DFT results

[DFT-PBEsol] orthorhombic BaI2 (Pnma): theoretical smallest valence-to-conduction band gap at the same k-point = 3.416 eV